4H-SiC (P6_3mc, hexagonal), Hg incorporated on the Si sublattice, 4H polytype, charge -1, spin 1/2, on the hexagonal site of Si, about C1 symmetry, nucleus: Hg with 4 C at 2.15 to 2.22 Å, part of the defect, 2.22 Å from the atom with the most spin
functional: r2SCAN on HSE06 geometries
remark: the isotropic part lacks core polarization
¹⁹⁹Hg isotropic hyperfine coupling constant A_iso: -796 MHz
anisotropic ¹⁹⁹Hg hyperfine constant b (A∥ = a + 2b): 171 MHz

diamond-cubic Ge, Hg substitutional, at the measured lattice, charge -1, spin 1/2, about Cs symmetry, nucleus: Hg with 4 Ge at 2.50 to 2.59 Å, part of the defect, 2.59 Å from the atom with the most spin
functional: DFT-HSE06
remark: probably depends on the cell's size; sensitive to the k-mesh; the isotropic part lacks core polarization
¹⁹⁹Hg isotropic hyperfine coupling constant A_iso: -336 MHz
anisotropic ¹⁹⁹Hg hyperfine constant b (A∥ = a + 2b): 120 MHz